crystal & case & theory & remark & result \\
\hline
a-Si$_3$N$_4$ with 4.3 NH$_2$/nm² and 4.3 NH/nm² & reaction [C5H7O2]* + RuCp2 → C5H5* + [C5H7O2]Ru(C5H5) (RuCp2 = bis(cyclopentadienyl)ruthenium) at a full inhibitor layer of acetylacetone (enol) (bound by Hacac + NH2* → C5H7O2* + NH3; 3.4 per nm²), less one molecule per cell,, 1.16 nm² cell & ωB97M-V//r2SCAN+rVV10 & not checked against measurements; from a constrained structure, not a true saddle; its edge-sharing tetrahedra may be unusually reactive; one patch of a glass that a learned potential made; the slab has a lower form & E$_{TS}$ relative to the separated reactants 5.10 eV; reaction barrier from the adsorbed state 5.90 eV \\
gaseous TiCl(OH)3 & name: chlorotrihydroxotitanium & ωB97M-V//ωB97X-D3(BJ) & not checked against measurements & VIE 11.09 eV; adiabatic IE 10.50 eV; electron affinity (vertical) 0.19 eV; adiabatic EA 1.28 eV; negative-ion vertical detachment energy 2.09 eV \\
Si$_{52}$N$_{56}$H$_{16}$ supercell representing Si-rich amorphous SiN:H with 13 at% H & reaction Si-N + H2O → Si-OH + H-N of one molecule with one Si-N bond, at one 1.71 Å bond picked as typical, with the attacked Si bonded to 4 N, and the leaving N to 3 Si at angles of 105° and 117° to the bond & r2SCAN+rVV10 & the glass is a bond-switching model; the attacked bond doesn't fully break & ZPE correction to the barrier measured from the separated reactants (free gas and empty glass) 0.00 eV \\
Cu on the Al site at the Σ3 (112)[1$\bar{1}$0] symmetric tilt grain boundary of CsCl-type NiAl & 1.24 solute atoms per nm² & r2SCAN & not checked against measurements & most-stable-site segregation energy, bulk NiAl same-site reference, negative when bound -0.35 eV \\